the splitting of surface-bound Si<sub>2</sub>Cl<sub>6</sub> into adsorbed SiCl<sub>2</sub>SiCl<sub>3</sub> and one chlorine adatom on the silicon-terminated (111) face of C54-structure TiSi<sub>2</sub> precovered with 8.8 extra silicon atoms per square nanometer (lateral cell area: 1.36 nm²) was studied in optB88-vdW//rev-vdW-DF2 (remark: the same calculation in rev-vdW-DF2 missed its lab check on clean surfaces' barriers; DFT didn't follow the whole path), where its E<sub>TS</sub> − E<sub>IS</sub>, with the adsorbed reactant as initial state equals 0.48 eV, its E<sub>a</sub> of the reverse step, with the products adsorbed apart as the reference equals 1.07 eV, its E<sub>a</sub>,app (from the gas-phase reactant) equals -0.23 eV and its transition-state energy relative to that on the clean surface, both referenced to the gas phase equals -0.05 eV.
Within r2SCAN, an O atom (bonded to 3 Ga; 3.12 Å from the defect) at an O vacancy (charge 0; the missing O was bonded to 3 Ga; nearest metals Ga at 1.5 Å, Ga at 1.6 Å, Ga at 2.3 Å, In at 3.5 Å and Ga at 3.7 Å) in a-In-Ga-O (cation ratio In:Ga = 1:5) (remark: not checked against measurements; a learned potential made the glass; with the core hole its sign may differ) is found to have an initial-state O 1s binding energy relative to the average for oxygen in the defect-free film of 0.19 eV and a defect-induced initial-state shift in the O 1s binding energy of the same atom of -0.44 eV.
Within rev-vdW-DF2, the reaction Ru(dmbd)(CO)3* → Ru(CH3C(CH)C(CH2)CH3)(CO)3* + H* on Ru(10-15) precovered with 5.9 CO per nm² (1.69 nm² cell, dmbd: 2,3-dimethylbutadiene) (remark: this method missed its lab check on clean surfaces' barriers) is found to have an E<sub>TS</sub> − E<sub>IS</sub>, with the adsorbed reactant as initial state of 0.72 eV.
The band of the bend of CH bonded to two C and two Mo (mixed with the C-C stretch of CH bonded to two C and Mo; the highest in wavenumber of 7 such; one mode per cell) at the reacting site after the step RuCp2 → Ru(C5H5)* + C5H5* on bare Mo(110) (1.1 nm² cell) was studied in r2SCAN+rVV10 (remark: not checked against measurements; the product may have lower forms), where its integrated IR absorption intensity per cell, polarised along the surface normal equals 0.0 km/mol.
The reaction Na-O + H2 → Na-H + H-O of one molecule with one Na-O bond in Na<sub>2</sub>Si<sub>2</sub>O<sub>5</sub> with an amorphous structure (at one 2.41 Å bond picked for a low transition state, with the attacked Na bonded to 4 O, and the leaving O to 1 Si and 4 Na at angles of 76°, 89°, 112° and 137° to the bond) was studied in r2SCAN on r2SCAN+rVV10 geometries (remark: barely checked against measurements; a learned potential made the glass; other bonds change too; probably about 0.2 eV too low, to judge by coupled cluster on molecules; the search is unsure in glasses with a metal), where its barrier height ΔE‡ relative to the infinitely separated molecule and glass equals 1.54 eV.
an isolated slab with 6 metal-atom layers built from bulk P21/c ZrO<sub>2</sub> in the (-111) orientation (Ga-doped in the first subsurface cation layer, 2 Ga on Zr sites and 1 oxygen vacancy per 44 Å², unpassivated) was studied in PBEsol on r2SCAN+rVV10 geometries (remark: not checked against measurements), where its incorporation energy per Ga dopant from β-Ga<sub>2</sub>O<sub>3</sub>, with monoclinic ZrO<sub>2</sub> as by-product equals 0.960 eV per Ga and its change in the vacuum level difference across the slab relative to the undoped slab (surface closer to the dopants minus surface farther away) equals 0.11 eV.
CF<sub>2</sub> on the bare copper (110) surface (molecularly adsorbed at 0.93 per nm²) was studied in r2SCAN+rVV10 (remark: this method missed its lab check), where its E<sub>slab</sub>+ads − E<sub>slab</sub> − E<sub>ads</sub>,free equals -2.03 eV.
H interstitial in amorphous In-Si-O (In:Si = 14:1) (Δμ = 0 relative to ½H<sub>2</sub>, E<sub>F</sub> = CBM, sample 2 with 152 atoms) was studied in r2SCAN (remark: a learned potential made the glass; the activation energy is too high, to judge by measurements on In-Ga-Zn oxides), where its combined formation (lowest) and long-range migration energy, E<sub>f</sub> + E<sub>b</sub>, in the +1 charge state equals -0.36 eV.
A Ga atom (bonded to 4 O at 1.82 to 1.87 Å) in a-InGaZnO (In:Ga:Zn = 1:4:1) (quenched structure 3, no defects) was studied in r2SCAN (remark: such values missed their lab check; a learned potential made the glass), where its C_Q(⁷¹Ga) equals 15.9 MHz and its EFG asymmetry parameter η equals 0.75.
Within DD-PBE0 on HSE06 geometries, a substitutional Ca impurity at the Ga site neighboring a substitutional N impurity at the O site in beta-Ga<sub>2</sub>O<sub>3</sub> [#12] (charge +3, spin 1/2, on the O site with 3 Ga at a mean 1.91 Å and the Ga site with 6 O at a mean 2.00 Å, about C1 symmetry, nucleus: N with 2 O at 1.33 to 1.36 Å and 1 Ga at 2.24 Å, part of the defect and with the most spin) is found to have a ¹⁴N isotropic hyperfine coupling constant of 43.7 MHz, a nitrogen-14 anisotropic hyperfine parameter (A∥ − a)/2 of 38.9 MHz, a C<sub>Q</sub>(¹⁴N) of 4.50 MHz and a net spin within the atom's Voronoi cell of 0.645 electrons.
The band of the antisymmetric C-H stretch of CH3 bonded to C (2 modes per cell) at the reacting site after the step O-H* + SiMe3(OEt) → O-SiMe2(OEt)* + CH4 on (101)-oriented alpha-cristobalite SiO<sub>2</sub> with 4.9 Q3 Si-OH surface sites per nm² (A<sub>cell</sub> = 1.6 nm²) was studied in r2SCAN+rVV10 (remark: such values missed their lab check in r2SCAN+rVV10; the product may have lower forms), where its mean harmonic wavenumber weighted by IR intensity equals 3110 cm-1, its Morse-corrected vibrational frequency equals 2983 cm-1 and its harmonic wavenumber after deuteration (H → D) equals 2303 cm-1.
anatase TiO<sub>2</sub> (101) (bulk I41/amd, free-standing slab, 6 cation layers) (p(2×1), clean surfaces, 2 substitutional In at Ti sites with 1 O vacancy per 39 Å² cell, dopants in the surface cation layer) was studied in r2SCAN+rVV10 (remark: not checked against measurements), where its mean bond-vector displacement upon doping in cation plane 1 from the face nearest the dopants equals 0.95 Å, its mean bond-vector displacement upon doping in cation plane 2 from the face nearest the dopants equals 0.17 Å, its mean bond-vector displacement upon doping in cation plane 3 from the face nearest the dopants equals 0.06 Å, its mean bond-vector displacement upon doping in cation plane 4 from the face nearest the dopants equals 0.02 Å, its mean bond-vector displacement upon doping in cation plane 5 from the face nearest the dopants equals 0.01 Å and its mean bond-vector displacement upon doping in cation plane 6 from the face nearest the dopants equals 0.01 Å.
gaseous PdH(hfac)⁺ (rearranged, cation of: (hexafluoroacetylacetonato)hydridopalladium) was studied in ωB97M-V//ωB97X-D3(BJ), where its spin multiplicity of the lowest electronic state equals 2.
Interstitial N in AlN (μ<sub>tot</sub>(q = +1) = 2 μB, μ<sub>tot</sub>(q = 0) = 1 μB) was studied in DD-r2SCAN, where its (1+/0) charge transition level above the VBM equals 2.77 eV and its (1+/0) charge transition level below the CBM equals 3.88 eV.
Within r2SCAN+rVV10, the reaction P-O + CH3OH → P-OCH3 + H-O of one molecule with one P-O bond in amorphous Si<sub>28</sub>B<sub>6</sub>P<sub>4</sub>O<sub>75</sub> (BPSG, 3 B : 2 P : 14 Si) (one bond selected for low product energy, r = 1.57 Å, CN(attacked P) = 4 O, CN(leaving O) = 1 P + 1 Si, angle at the leaving atom 151°) (remark: the glass is a bond-switching model) is found to have a change in zero-point energy on forming the prereaction complex from the gas-phase molecule and the empty glass of 0.08 eV and a ΔE<sub>ZPE</sub> for the reaction (starting from the free gas and the empty glass) of 0.08 eV.
Within r2SCAN+rVV10, initially bare Ag(111), after adsorbing 10.4 F per nm² (0.86 nm² cell) (remark: a rebuilt layer, which a real surface needn't reach) is found to have a mean QTAIM (Bader) atomic charge in the starting surface, surface Ag subsequently bonded to 1 added F of 0.00 e, a mean net atomic charge (Bader) after modification, surface Ag with 1 added F neighbours of 0.21 e, an avg. Ag-Ag back bond length, surface before modification, intact bonds, surface Ag with 1 added F of 2.880 Å and a mean d(Ag–Ag) of intact back bonds, post-modification, surface Ag with 1 added F of 2.877 Å.